{"formula": "TiCoIrAl", "sg": "Pmmm", "xc": "LDA", "N(E) within ~0.2 eV of E_F [states/eV per atom]": 0.750, "average v_F [10⁵ m/s]": 2.939, "spin polarisation near the Fermi level [%]": 2.59, "largest single-site spin moment (m_max) [Bohr magnetons]": 0.443}
{"formula": "HfTiSe₂Te₂", "sg": "P2/m", "case": "uniaxial strain ∥ [010]: -1%", "xc": "rVV10", "N(E) within ~0.2 eV of E_F [states/eV per atom]": 0.309, "energy difference ΔE with respect to the unstrained lattice [meV atom⁻¹]": 0.405, "tension-positive uniaxial stress [GPa]": -0.670}